Calculated properties

MS2 run on Pb2ClF5 [I4mm, No. 107] (remark: doubtful: it includes the strain energy of another functional's geometry) finished: mixing energy relative to PbF3 and PbCl3 in the Fm-3m structure = -5.517 meV atom⁻¹